| crystal | symmetry | functional | remark | direction-averaged hole mass m$_{h}$ (harmonic mean) [m_0] |
|---|---|---|---|---|
| Sn$_{2}$Pb$_{4}$S$_{3}$Se$_{3}$ | C2/m | r2SCAN | doubtful: the gap is so narrow that the bands may be inverted | 0.100 |